Relaxed structures from a DFT study of Ti on Mo's site in free-standing monolayer MoSSe (Janus 2H)

They can include metastable forms and reference structures, such as a clean host or a free molecule. Learned potentials proposed many of the starting structures, and made any amorphous part.

A slab (Mo35S36Se36Ti, charge +1, net moment 1 μB), relaxed in HSE06:
108
Lattice="19.289 0 0 -9.6445 16.7047 0 0 0 19" pbc="T T F"
Se 3.206 1.848 7.943
Se 6.427 1.861 7.898
Se 9.644 1.861 7.885
Se 12.861 1.86 7.897
Se 16.083 1.851 7.942
Se 4.824 4.637 7.897
Se 8.037 4.641 7.889
Se 11.25 4.641 7.889
Se 14.464 4.637 7.897
Se -1.612 4.657 7.899
Se 1.612 4.659 7.897
Se -3.22 7.427 7.883
Se 0 7.43 7.883
Se 3.22 7.426 7.884
Se 6.433 7.422 7.887
Se 9.644 7.423 7.889
Se 12.854 7.422 7.885
Se -4.824 10.202 7.882
Se -1.608 10.208 7.874
Se 1.608 10.208 7.874
Se 4.823 10.203 7.884
Se 8.04 10.208 7.897
Se 11.246 10.208 7.898
Se -6.416 12.979 7.893
Se -3.21 12.99 7.883
Se 0 12.993 7.874
Se 3.21 12.99 7.884
Se 6.416 12.979 7.897
Se 9.647 13.004 7.943
Se -4.803 15.771 7.893
Se -1.603 15.78 7.882
Se 1.603 15.78 7.883
Se 4.806 15.772 7.9
Se 0.002 1.871 7.974
Se -8.019 15.766 7.974
Se 8.025 15.767 7.975
Mo 6.444 -0.002 9.577
Mo 9.644 0.002 9.567
Mo 12.842 0 9.578
Mo 4.829 2.79 9.593
Mo 8.041 2.785 9.574
Mo 11.248 2.785 9.574
Mo 14.46 2.788 9.593
Mo -1.622 2.854 9.625
Mo 1.616 2.858 9.622
Mo -3.224 5.583 9.578
Mo 0.001 5.587 9.58
Mo 3.222 5.581 9.579
Mo 6.431 5.571 9.575
Mo 9.644 5.568 9.572
Mo 12.856 5.571 9.574
Mo 8.036 8.349 9.575
Mo 11.253 8.349 9.574
Mo -1.609 8.359 9.563
Mo 1.609 8.359 9.564
Mo 4.823 8.351 9.569
Mo 14.464 8.351 9.567
Mo -6.421 11.125 9.577
Mo -3.21 11.131 9.563
Mo 0 11.137 9.557
Mo 3.209 11.132 9.564
Mo 6.422 11.123 9.579
Mo 9.643 11.128 9.593
Mo -7.975 13.865 9.623
Mo -4.808 13.913 9.578
Mo -1.6 13.919 9.563
Mo 1.601 13.919 9.563
Mo 4.807 13.91 9.58
Mo 7.977 13.876 9.623
Mo -6.35 16.678 9.623
Mo 6.362 16.682 9.625
Ti -9.639 16.701 9.702
S 0 1.919 11.125
S 3.227 1.858 11.112
S 6.445 1.858 11.098
S 9.644 1.856 11.089
S 12.842 1.857 11.099
S 16.061 1.864 11.117
S 8.04 4.642 11.089
S 11.248 4.642 11.089
S -1.618 4.702 11.115
S 1.616 4.702 11.118
S 4.831 4.654 11.1
S 14.457 4.654 11.099
S -3.217 7.441 11.087
S -0.001 7.449 11.086
S 3.216 7.44 11.087
S 6.429 7.425 11.09
S 9.645 7.42 11.089
S 12.86 7.425 11.089
S -4.81 10.199 11.086
S -1.603 10.211 11.079
S 1.602 10.211 11.08
S 4.809 10.199 11.088
S 8.029 10.194 11.1
S 11.258 10.194 11.098
S -6.378 12.952 11.119
S -3.195 12.981 11.084
S 0 12.988 11.079
S 3.194 12.981 11.086
S 6.38 12.953 11.118
S 9.649 12.981 11.113
S -7.98 15.743 11.126
S 7.983 15.744 11.126
S -4.762 15.752 11.119
S -1.593 15.77 11.086
S 1.592 15.771 11.087
S 4.764 15.755 11.115

A slab (Mo35S36Se36Ti), relaxed in HSE06:
108
Lattice="19.289 0 0 -9.6445 16.7047 0 0 0 19" pbc="T T F"
Se 16.088 1.848 7.94
Se -0.003 1.873 7.945
Se 3.214 1.855 7.911
Se 6.43 1.858 7.897
Se 9.645 1.859 7.891
Se 12.864 1.857 7.902
Se 1.614 4.644 7.904
Se 4.825 4.64 7.897
Se 8.039 4.641 7.892
Se 11.252 4.64 7.894
Se 14.467 4.636 7.899
Se -1.608 4.662 7.896
Se -3.217 7.428 7.887
Se 0.004 7.429 7.886
Se 3.218 7.426 7.886
Se 6.433 7.424 7.892
Se 9.644 7.425 7.894
Se 12.857 7.423 7.891
Se -4.82 10.205 7.887
Se -1.606 10.209 7.881
Se 1.607 10.208 7.882
Se 4.821 10.202 7.89
Se 8.041 10.212 7.903
Se 11.248 10.211 7.9
Se -6.411 12.981 7.896
Se -3.209 12.993 7.887
Se 0 12.992 7.882
Se 3.208 12.988 7.89
Se 6.413 12.979 7.9
Se 9.645 13.009 7.941
Se -8.024 15.765 7.945
Se -4.816 15.78 7.904
Se -1.605 15.778 7.886
Se 1.602 15.778 7.889
Se 4.803 15.768 7.9
Se 8.02 15.766 7.973
Mo 3.249 0.013 9.602
Mo 9.642 -0.001 9.572
Mo 1.635 2.807 9.602
Mo 4.827 2.787 9.585
Mo 8.041 2.786 9.575
Mo 11.251 2.784 9.578
Mo 14.464 2.788 9.593
Mo -1.608 2.853 9.612
Mo -3.221 5.582 9.578
Mo 0.001 5.587 9.579
Mo 3.22 5.583 9.577
Mo 6.434 5.57 9.576
Mo 9.645 5.568 9.575
Mo 12.859 5.57 9.577
Mo -4.822 8.353 9.571
Mo -1.606 8.359 9.567
Mo 1.61 8.358 9.568
Mo 4.821 8.351 9.572
Mo 8.036 8.351 9.578
Mo 11.254 8.351 9.577
Mo -6.42 11.125 9.579
Mo -3.208 11.134 9.567
Mo 0 11.136 9.564
Mo 3.209 11.131 9.57
Mo 6.419 11.123 9.583
Mo 9.646 11.132 9.594
Mo -7.976 13.885 9.613
Mo -4.805 13.912 9.579
Mo -1.601 13.92 9.568
Mo 1.6 13.918 9.57
Mo 4.803 13.909 9.584
Mo 7.978 13.874 9.621
Mo -3.199 16.701 9.577
Mo 3.198 16.701 9.582
Mo 6.361 16.678 9.621
Ti 0.035 0.02 9.67
S -0.003 1.92 11.114
S 3.233 1.866 11.117
S 6.44 1.856 11.093
S 9.643 1.855 11.091
S 12.849 1.856 11.1
S 16.074 1.863 11.109
S 4.827 4.65 11.093
S 8.039 4.641 11.092
S 11.25 4.641 11.092
S -1.611 4.697 11.11
S 1.619 4.672 11.101
S 14.463 4.651 11.099
S -3.214 7.439 11.089
S 0.003 7.443 11.089
S 3.214 7.435 11.091
S 6.428 7.424 11.091
S 9.645 7.422 11.092
S 12.862 7.425 11.091
S -4.809 10.202 11.089
S -1.603 10.211 11.084
S 1.602 10.209 11.085
S 4.809 10.198 11.092
S 8.032 10.199 11.1
S 11.26 10.199 11.1
S -6.381 12.96 11.111
S -3.197 12.985 11.089
S -0.002 12.988 11.085
S 3.193 12.98 11.092
S 6.381 12.955 11.119
S 9.65 12.99 11.109
S -7.984 15.743 11.114
S -4.789 15.771 11.102
S -1.598 15.771 11.091
S 1.591 15.77 11.092
S 4.766 15.753 11.119
S 7.999 15.754 11.104

A slab (Mo35S36Se36Ti, net moment 2 μB), relaxed in HSE06:
108
Lattice="19.289 0 0 -9.6445 16.7047 0 0 0 19" pbc="T T F"
Se 3.201 1.85 7.937
Se 16.088 1.85 7.936
Se 6.426 1.858 7.897
Se 9.644 1.858 7.89
Se 12.862 1.858 7.897
Se 4.821 4.636 7.9
Se 8.036 4.64 7.893
Se 11.252 4.64 7.893
Se 14.468 4.636 7.9
Se -1.61 4.661 7.894
Se 1.61 4.662 7.894
Se -3.219 7.428 7.889
Se 0 7.432 7.89
Se 3.219 7.428 7.889
Se 6.431 7.422 7.89
Se 9.644 7.422 7.89
Se 12.857 7.422 7.89
Se -4.823 10.206 7.885
Se -1.608 10.209 7.882
Se 1.608 10.209 7.882
Se 4.823 10.206 7.885
Se 8.038 10.206 7.894
Se 11.251 10.206 7.894
Se -6.433 12.988 7.901
Se -3.213 12.987 7.886
Se 0 12.991 7.88
Se 3.213 12.987 7.886
Se 6.433 12.988 7.901
Se 9.645 12.99 7.904
Se -8.024 15.775 7.934
Se -4.803 15.766 7.891
Se -1.604 15.777 7.887
Se 1.604 15.776 7.887
Se 4.803 15.766 7.891
Se 8.024 15.775 7.934
Se 0 1.877 7.965
Mo 9.644 -0.001 9.57
Mo 4.829 2.784 9.59
Mo 8.039 2.783 9.576
Mo 11.25 2.783 9.575
Mo 14.46 2.784 9.59
Mo -1.619 2.861 9.615
Mo 1.618 2.862 9.615
Mo -3.218 5.582 9.58
Mo 0 5.586 9.581
Mo 3.218 5.582 9.581
Mo 6.43 5.57 9.576
Mo 9.644 5.568 9.574
Mo 12.859 5.57 9.576
Mo 8.037 8.348 9.574
Mo 11.252 8.348 9.574
Mo -4.823 8.355 9.571
Mo -1.609 8.36 9.569
Mo 1.609 8.36 9.569
Mo 4.823 8.355 9.571
Mo -6.42 11.126 9.575
Mo -3.212 11.132 9.567
Mo 0 11.136 9.564
Mo 3.212 11.132 9.568
Mo 6.42 11.126 9.575
Mo 9.644 11.13 9.581
Mo -4.809 13.913 9.576
Mo -1.603 13.916 9.567
Mo 1.603 13.916 9.567
Mo 4.809 13.913 9.576
Mo 8.04 13.888 9.596
Mo 11.249 13.887 9.596
Mo -6.371 16.666 9.605
Mo -3.203 16.703 9.577
Mo 3.202 16.703 9.577
Mo 6.373 16.666 9.605
Ti 9.645 16.663 9.658
S 0 1.895 11.106
S 3.217 1.853 11.1
S 6.44 1.854 11.098
S 9.644 1.853 11.09
S 12.848 1.854 11.098
S 16.072 1.853 11.101
S 4.827 4.648 11.098
S 8.039 4.641 11.09
S 11.25 4.641 11.09
S 14.461 4.648 11.097
S -1.614 4.697 11.119
S 1.614 4.697 11.12
S -3.217 7.44 11.09
S 0 7.446 11.09
S 3.217 7.44 11.091
S 6.43 7.426 11.09
S 9.644 7.422 11.09
S 12.859 7.426 11.089
S -4.815 10.205 11.09
S -1.605 10.212 11.084
S 1.605 10.212 11.084
S 4.815 10.205 11.09
S 8.032 10.2 11.091
S 11.257 10.2 11.091
S -6.414 12.971 11.098
S -3.203 12.982 11.087
S 0 12.988 11.084
S 3.203 12.982 11.088
S 6.414 12.972 11.098
S 9.645 12.97 11.114
S -7.987 15.753 11.114
S -4.775 15.752 11.11
S -1.597 15.769 11.087
S 1.597 15.769 11.087
S 4.776 15.753 11.109
S 7.987 15.753 11.114

A slab (Mo35S36Se36Ti), relaxed in HSE06:
108
Lattice="19.289 0 0 -9.6445 16.7047 0 0 0 19" pbc="T T F"
Se 3.201 1.847 7.939
Se 16.088 1.848 7.939
Se 6.426 1.858 7.899
Se 9.645 1.859 7.891
Se 12.863 1.858 7.9
Se 4.821 4.636 7.902
Se 8.037 4.64 7.894
Se 11.253 4.64 7.894
Se 14.469 4.635 7.902
Se -1.61 4.661 7.9
Se 1.611 4.662 7.899
Se -3.219 7.428 7.89
Se 0 7.433 7.89
Se 3.219 7.429 7.89
Se 6.432 7.422 7.891
Se 9.645 7.422 7.891
Se 12.858 7.422 7.891
Se -4.822 10.205 7.886
Se -1.607 10.209 7.882
Se 1.608 10.209 7.882
Se 4.822 10.205 7.886
Se 8.038 10.206 7.896
Se 11.251 10.206 7.896
Se -6.431 12.985 7.902
Se -3.212 12.987 7.887
Se 0 12.991 7.881
Se 3.212 12.987 7.886
Se 6.429 12.985 7.903
Se 9.644 12.992 7.908
Se -8.022 15.771 7.942
Se -4.802 15.766 7.894
Se -1.603 15.777 7.887
Se 1.603 15.777 7.888
Se 4.803 15.766 7.896
Se 8.021 15.771 7.943
Se 0.001 1.875 7.971
Mo 9.644 -0.001 9.571
Mo 4.827 2.784 9.592
Mo 8.039 2.783 9.577
Mo 11.25 2.783 9.577
Mo 14.462 2.784 9.593
Mo -1.619 2.857 9.62
Mo 1.618 2.859 9.619
Mo -3.22 5.584 9.582
Mo 0 5.59 9.584
Mo 3.221 5.584 9.582
Mo 6.43 5.569 9.578
Mo 9.645 5.568 9.575
Mo 12.859 5.569 9.578
Mo 8.038 8.348 9.575
Mo 11.252 8.348 9.575
Mo -4.823 8.354 9.572
Mo -1.608 8.36 9.57
Mo 1.609 8.36 9.57
Mo 4.823 8.355 9.572
Mo -6.419 11.124 9.577
Mo -3.211 11.132 9.568
Mo 0 11.136 9.565
Mo 3.211 11.132 9.568
Mo 6.419 11.124 9.577
Mo 9.644 11.13 9.583
Mo -4.808 13.91 9.578
Mo -1.603 13.916 9.568
Mo 1.603 13.916 9.568
Mo 4.807 13.91 9.579
Mo 8.032 13.885 9.6
Mo 11.256 13.883 9.599
Mo -6.368 16.67 9.61
Mo -3.2 16.702 9.578
Mo 3.2 16.702 9.579
Mo 6.37 16.67 9.611
Ti 9.646 16.663 9.667
S 0 1.899 11.102
S 3.22 1.852 11.106
S 6.441 1.854 11.099
S 9.645 1.853 11.091
S 12.848 1.854 11.099
S 16.069 1.852 11.107
S 4.828 4.648 11.099
S 8.039 4.641 11.091
S 11.25 4.641 11.092
S 14.462 4.649 11.1
S -1.615 4.7 11.119
S 1.615 4.7 11.119
S -3.217 7.441 11.092
S 0 7.449 11.092
S 3.218 7.441 11.092
S 6.43 7.425 11.09
S 9.645 7.422 11.091
S 12.86 7.426 11.09
S -4.814 10.203 11.091
S -1.604 10.212 11.085
S 1.605 10.212 11.085
S 4.814 10.204 11.091
S 8.031 10.199 11.092
S 11.257 10.199 11.092
S -6.41 12.967 11.1
S -3.201 12.981 11.089
S 0 12.988 11.084
S 3.201 12.981 11.089
S 6.409 12.967 11.101
S 9.644 12.971 11.116
S -7.983 15.747 11.11
S 7.982 15.747 11.112
S -4.772 15.751 11.11
S -1.596 15.769 11.089
S 1.595 15.769 11.089
S 4.771 15.752 11.11

A slab (Mo35S36Se36Ti, charge +2), relaxed in HSE06:
108
Lattice="19.289 0 0 -9.6445 16.7047 0 0 0 19" pbc="T T F"
Se 6.424 1.862 7.9
Se 9.646 1.862 7.879
Se 12.858 1.86 7.89
Se 16.074 1.856 7.918
Se -1.617 4.638 7.91
Se 4.827 4.631 7.894
Se 8.039 4.639 7.885
Se 11.249 4.642 7.879
Se 14.462 4.639 7.89
Se 1.613 4.668 7.892
Se -3.22 7.425 7.872
Se -0.003 7.429 7.873
Se 3.222 7.424 7.878
Se 6.435 7.421 7.878
Se 9.646 7.423 7.885
Se 12.854 7.419 7.879
Se -4.823 10.198 7.879
Se -1.608 10.206 7.865
Se 1.608 10.208 7.863
Se 4.826 10.202 7.878
Se 8.047 10.208 7.894
Se 11.243 10.21 7.9
Se -6.408 12.971 7.895
Se -3.207 12.988 7.881
Se 0.002 12.994 7.865
Se 3.209 12.992 7.873
Se 6.408 12.974 7.892
Se -4.793 15.768 7.895
Se -1.599 15.782 7.879
Se 1.604 15.781 7.872
Se 4.819 15.785 7.91
Se 3.198 1.834 7.956
Se 0.011 1.869 7.975
Se 9.655 13.017 7.956
Se -8.007 15.759 8.02
Se 8.031 15.761 7.975
Mo 0 11.136 9.549
Mo 6.449 0.001 9.579
Mo 9.648 0.003 9.562
Mo 12.835 -0.001 9.572
Mo 16.05 0.02 9.619
Mo 4.82 2.789 9.599
Mo 8.044 2.782 9.572
Mo 11.249 2.79 9.568
Mo 14.46 2.788 9.586
Mo 17.652 2.795 9.619
Mo 1.605 2.877 9.627
Mo -3.226 5.589 9.572
Mo 0.002 5.591 9.575
Mo 3.23 5.575 9.574
Mo 6.433 5.572 9.571
Mo 9.645 5.568 9.567
Mo 12.852 5.567 9.568
Mo 4.827 8.349 9.562
Mo 8.035 8.348 9.571
Mo 11.257 8.347 9.572
Mo 14.466 8.348 9.562
Mo -1.61 8.355 9.555
Mo 1.607 8.361 9.555
Mo -6.421 11.119 9.579
Mo -3.207 11.127 9.559
Mo 3.207 11.132 9.555
Mo 6.432 11.12 9.574
Mo 9.639 11.136 9.599
Mo -7.947 13.85 9.645
Mo -4.807 13.912 9.58
Mo -1.596 13.918 9.559
Mo 1.603 13.921 9.556
Mo 4.803 13.907 9.575
Mo 7.955 13.875 9.627
Mo -6.323 16.661 9.645
Ti 19.236 0.03 9.731
S 0.014 1.945 11.128
S 3.219 1.853 11.119
S 6.448 1.863 11.099
S 9.65 1.857 11.086
S 12.84 1.856 11.091
S 16.039 1.876 11.137
S 8.043 4.641 11.086
S 11.247 4.643 11.088
S -1.625 4.683 11.097
S 1.616 4.72 11.114
S 4.836 4.657 11.102
S 14.457 4.656 11.091
S -3.216 7.44 11.085
S 3.217 7.44 11.079
S 6.429 7.425 11.088
S 9.646 7.418 11.087
S 12.861 7.419 11.086
S -0.001 7.452 11.082
S -4.803 10.191 11.085
S -1.6 10.207 11.073
S 1.601 10.212 11.073
S 4.809 10.198 11.079
S 8.029 10.187 11.103
S 11.255 10.189 11.099
S -6.358 12.934 11.13
S 6.364 12.945 11.114
S -3.187 12.977 11.082
S 0.004 12.986 11.073
S 3.19 12.98 11.082
S 9.649 12.99 11.119
S -7.983 15.745 11.115
S -4.736 15.744 11.13
S 7.967 15.72 11.128
S -1.583 15.768 11.085
S 1.593 15.77 11.085
S 4.776 15.77 11.097

A slab (Mo35S36Se36Ti, charge -1, net moment 1 μB), relaxed in r2SCAN+rVV10:
108
Lattice="19.4219 0 0 -9.7109 16.8198 0 0 0 19" pbc="T T F"
Se 0.002 1.883 7.931
Se 3.229 1.861 7.915
Se 6.471 1.868 7.898
Se 9.712 1.869 7.892
Se 12.953 1.868 7.896
Se 16.197 1.861 7.915
Se -1.619 4.685 7.896
Se 1.622 4.684 7.897
Se 4.854 4.668 7.898
Se 8.092 4.671 7.894
Se 11.331 4.671 7.893
Se 14.569 4.668 7.896
Se -3.236 7.479 7.887
Se 0.002 7.481 7.887
Se 3.239 7.478 7.888
Se 6.476 7.474 7.892
Se 9.712 7.476 7.894
Se 12.948 7.475 7.892
Se -4.851 10.276 7.887
Se -1.616 10.278 7.883
Se 1.618 10.278 7.883
Se 4.853 10.275 7.887
Se 8.095 10.282 7.897
Se 11.329 10.282 7.898
Se -6.462 13.073 7.897
Se -3.23 13.078 7.887
Se 0.001 13.08 7.883
Se 3.232 13.077 7.887
Se 6.465 13.073 7.897
Se 9.713 13.094 7.915
Se -8.076 15.876 7.929
Se -4.842 15.88 7.898
Se -1.614 15.883 7.887
Se 1.615 15.883 7.887
Se 4.844 15.879 7.896
Se 8.08 15.876 7.931
Mo -1.627 2.844 9.603
Mo 1.63 2.841 9.603
Mo 4.856 2.803 9.592
Mo 8.094 2.802 9.583
Mo 11.33 2.802 9.583
Mo 14.568 2.802 9.59
Mo -3.239 5.621 9.584
Mo 0.001 5.626 9.585
Mo 3.24 5.622 9.585
Mo 6.475 5.607 9.584
Mo 9.712 5.606 9.583
Mo 12.949 5.607 9.583
Mo -4.851 8.411 9.58
Mo -1.616 8.416 9.577
Mo 1.619 8.416 9.577
Mo 4.853 8.411 9.58
Mo 8.092 8.409 9.583
Mo 11.332 8.409 9.583
Mo -6.46 11.203 9.584
Mo -3.229 11.209 9.577
Mo 0.001 11.212 9.575
Mo 3.232 11.209 9.577
Mo 6.462 11.203 9.584
Mo 9.712 11.213 9.591
Mo -8.062 13.986 9.603
Mo -4.836 14.005 9.585
Mo -1.611 14.011 9.577
Mo 1.614 14.011 9.577
Mo 4.839 14.005 9.584
Mo 8.064 13.987 9.602
Ti -9.706 16.817 9.641
Mo -6.432 16.809 9.604
Mo -3.221 16.813 9.585
Mo 0.001 16.816 9.579
Mo 3.223 16.814 9.583
Mo 6.434 16.807 9.603
S 0.001 1.913 11.102
S 3.24 1.869 11.117
S 6.48 1.865 11.107
S 9.712 1.865 11.104
S 12.944 1.865 11.106
S 16.185 1.869 11.114
S -1.623 4.709 11.114
S 1.625 4.708 11.115
S 4.856 4.678 11.107
S 8.094 4.672 11.105
S 11.331 4.672 11.104
S 14.567 4.677 11.106
S -3.234 7.486 11.105
S 0.001 7.492 11.105
S 3.236 7.487 11.106
S 6.473 7.476 11.104
S 9.712 7.475 11.105
S 12.952 7.476 11.104
S -4.843 10.273 11.105
S -1.613 10.28 11.101
S 1.616 10.28 11.101
S 4.845 10.273 11.105
S 8.088 10.276 11.107
S 11.336 10.276 11.107
S -6.443 13.058 11.115
S -3.22 13.072 11.105
S 0.002 13.076 11.101
S 3.223 13.072 11.105
S 6.446 13.058 11.115
S 9.712 13.08 11.116
S -8.051 15.861 11.105
S -4.819 15.87 11.115
S -1.607 15.877 11.105
S 1.61 15.877 11.104
S 4.821 15.87 11.114
S 8.054 15.862 11.102

A slab (Mo35S36Se36Ti, charge -1, net moment 1 μB), relaxed in HSE06:
108
Lattice="19.289 0 0 -9.6445 16.7047 0 0 0 19" pbc="T T F"
Se 16.094 1.845 7.936
Se 0.001 1.873 7.94
Se 3.212 1.854 7.91
Se 6.428 1.856 7.899
Se 9.645 1.856 7.894
Se 12.866 1.855 7.9
Se 1.613 4.647 7.903
Se 4.821 4.64 7.901
Se 8.036 4.64 7.896
Se 11.253 4.639 7.897
Se 14.471 4.635 7.901
Se -1.605 4.663 7.896
Se -3.216 7.43 7.892
Se 0.004 7.431 7.892
Se 3.216 7.427 7.893
Se 6.43 7.424 7.896
Se 9.644 7.424 7.896
Se 12.859 7.423 7.894
Se -4.821 10.209 7.889
Se -1.607 10.21 7.887
Se 1.607 10.208 7.888
Se 4.821 10.206 7.892
Se 8.037 10.209 7.9
Se 11.251 10.21 7.898
Se -6.429 12.991 7.899
Se -3.215 12.993 7.891
Se -0.001 12.991 7.886
Se 3.211 12.986 7.891
Se 6.427 12.985 7.902
Se 9.646 12.996 7.909
Se -8.033 15.774 7.907
Se -4.821 15.777 7.899
Se -1.608 15.775 7.89
Se 1.602 15.775 7.892
Se 4.804 15.763 7.895
Se 8.023 15.768 7.94
Mo 3.244 0.006 9.591
Mo 1.631 2.811 9.596
Mo 4.826 2.786 9.584
Mo 8.04 2.784 9.577
Mo 11.252 2.782 9.577
Mo 14.466 2.784 9.589
Mo -1.603 2.853 9.607
Mo -3.217 5.582 9.58
Mo 0.002 5.588 9.582
Mo 3.217 5.584 9.582
Mo 6.431 5.569 9.579
Mo 9.645 5.568 9.577
Mo 12.862 5.569 9.577
Mo 11.253 8.35 9.577
Mo -4.821 8.356 9.573
Mo -1.606 8.36 9.572
Mo 1.609 8.359 9.574
Mo 4.819 8.354 9.577
Mo 8.037 8.351 9.578
Mo -6.419 11.13 9.577
Mo -3.21 11.135 9.571
Mo 0 11.137 9.569
Mo 3.21 11.132 9.574
Mo 6.418 11.127 9.581
Mo 9.645 11.132 9.583
Mo -4.814 13.916 9.579
Mo -1.604 13.918 9.571
Mo 1.602 13.915 9.572
Mo 4.806 13.909 9.581
Mo 8.026 13.887 9.595
Mo 11.262 13.892 9.59
Ti -9.602 16.68 9.633
Mo -3.205 16.699 9.577
Mo -0.003 16.702 9.573
Mo 3.201 16.7 9.579
Mo 6.373 16.666 9.607
S -0.002 1.895 11.097
S 3.226 1.857 11.105
S 6.436 1.852 11.093
S 9.644 1.853 11.091
S 12.854 1.853 11.097
S 16.081 1.852 11.098
S 4.824 4.646 11.095
S 8.038 4.64 11.093
S 11.252 4.64 11.091
S 14.466 4.646 11.097
S -1.609 4.692 11.112
S 1.615 4.667 11.105
S -3.215 7.438 11.091
S 0.002 7.442 11.093
S 3.214 7.435 11.096
S 6.428 7.425 11.092
S 9.645 7.423 11.092
S 12.862 7.426 11.091
S -4.814 10.208 11.091
S -1.605 10.212 11.088
S 1.603 10.211 11.09
S 4.813 10.204 11.095
S 8.033 10.204 11.094
S 11.258 10.205 11.092
S -6.413 12.979 11.098
S -3.206 12.988 11.09
S -0.002 12.989 11.088
S 3.201 12.982 11.093
S 6.411 12.972 11.104
S 9.649 12.982 11.105
S -8.002 15.756 11.114
S -4.802 15.769 11.099
S -1.602 15.77 11.091
S 1.596 15.769 11.091
S 4.777 15.752 11.111
S 8.002 15.758 11.097

A slab (Mo35S36Se36Ti, charge -2), relaxed in r2SCAN+rVV10:
108
Lattice="19.4219 0 0 -9.7109 16.8198 0 0 0 19" pbc="T T F"
Se 0.001 1.872 7.899
Se 3.229 1.864 7.9
Se 6.471 1.864 7.894
Se 9.712 1.866 7.893
Se 12.952 1.865 7.896
Se 16.193 1.863 7.902
Se -1.617 4.678 7.89
Se 1.616 4.677 7.89
Se 4.851 4.67 7.894
Se 8.091 4.67 7.894
Se 11.332 4.67 7.895
Se 14.572 4.67 7.895
Se -3.235 7.478 7.889
Se 0 7.479 7.889
Se 3.235 7.478 7.889
Se 6.472 7.476 7.893
Se 9.711 7.477 7.894
Se 12.949 7.476 7.893
Se -4.852 10.279 7.889
Se -1.617 10.28 7.887
Se 1.617 10.279 7.888
Se 4.852 10.279 7.889
Se 8.091 10.283 7.895
Se 11.33 10.283 7.895
Se -6.468 13.081 7.89
Se -3.234 13.08 7.89
Se 0 13.08 7.888
Se 3.234 13.08 7.891
Se 6.468 13.081 7.892
Se 9.711 13.091 7.899
Se -8.089 15.884 7.899
Se -4.851 15.88 7.89
Se -1.616 15.881 7.89
Se 1.617 15.881 7.89
Se 4.852 15.88 7.892
Se 8.09 15.883 7.901
Ti 0.001 0 9.6
Mo -1.628 2.83 9.586
Mo 1.63 2.83 9.585
Mo 4.855 2.802 9.583
Mo 8.093 2.8 9.582
Mo 11.33 2.8 9.583
Mo 14.568 2.803 9.585
Mo -3.233 5.619 9.582
Mo 0 5.62 9.582
Mo 3.233 5.618 9.581
Mo 6.471 5.607 9.581
Mo 9.711 5.606 9.582
Mo 12.951 5.608 9.582
Mo -4.851 8.413 9.58
Mo -1.617 8.416 9.579
Mo 1.617 8.416 9.579
Mo 4.85 8.412 9.58
Mo 8.09 8.411 9.582
Mo 11.331 8.411 9.582
Mo -6.462 11.211 9.581
Mo -3.231 11.211 9.579
Mo 0 11.213 9.578
Mo 3.231 11.211 9.58
Mo 6.461 11.21 9.582
Mo 9.71 11.214 9.583
Mo -8.075 13.994 9.586
Mo -4.844 14.01 9.582
Mo -1.614 14.011 9.579
Mo 1.614 14.011 9.58
Mo 4.844 14.01 9.584
Mo 8.076 13.993 9.587
Mo -6.445 16.814 9.585
Mo -3.229 16.809 9.582
Mo 0 16.814 9.581
Mo 3.229 16.81 9.583
Mo 6.445 16.814 9.588
S 0.001 1.887 11.103
S 3.235 1.867 11.101
S 6.474 1.863 11.102
S 9.711 1.864 11.103
S 12.949 1.863 11.103
S 16.189 1.867 11.103
S -1.618 4.69 11.11
S 1.619 4.689 11.11
S 4.851 4.674 11.102
S 8.09 4.671 11.103
S 11.331 4.671 11.103
S 14.572 4.675 11.103
S -3.233 7.483 11.105
S 0 7.486 11.104
S 3.233 7.482 11.104
S 6.47 7.477 11.102
S 9.711 7.477 11.103
S 12.952 7.478 11.103
S -4.847 10.278 11.104
S -1.615 10.28 11.103
S 1.615 10.28 11.103
S 4.847 10.277 11.105
S 8.088 10.281 11.102
S 11.334 10.282 11.102
S -6.459 13.073 11.11
S -3.228 13.076 11.104
S 0 13.077 11.104
S 3.228 13.076 11.105
S 6.459 13.073 11.111
S 9.711 13.084 11.103
S -8.076 15.876 11.103
S -4.841 15.876 11.111
S -1.614 15.878 11.105
S 1.613 15.877 11.105
S 4.841 15.876 11.113
S 8.079 15.876 11.104
